## ordered SnS₀.₂₅Se₀.₂₅Te₀.₅ (R3̄m)
DFT-LDA results
remark: without LO-TO splitting
ω_max(Γ): 193 cm^-1

## V₃WRu₂ (P4/mmm)
SG4 results
enthalpy of formation: -0.22 eV/atom

## Cs₂ScBiTe₄ (P2/m)
GGA-PBEsol results
average ε∞: 9.671
long-wavelength refractive index n∞ averaged over polarisation directions: 3.110

## ordered ZrAgGa₀.₅Al₀.₅ (P6̄m2)
r²SCAN results
enthalpy of formation: -0.31 eV/atom